Calculated properties

compound  space group  method  avg. Bader charge (Ca) [e]  avg. Bader charge (Mg) [e]  avg. Bader charge (Au) [e]  avg. Bader charge (Ga) [e]
rhombohedral CaMg2Au2Ga2  #166  DFT-r2SCAN  1.43  1.55  -2.12  -0.14